Simulation summary

r²SCAN+rVV10 run on Mn3 O14 P2 Pb3 Te1 in P321, V_O⁰ (site 1 of 3), 46-atom cell, μi = μi(pure element) (remark: not the ground state; doubtful: it includes the strain energy of another functional's geometry) finished: formation energy = 4.58 eV
PBEsol run on O8 Sr2 Zr3 in C2/m finished: volume = 15.1 Å³/atom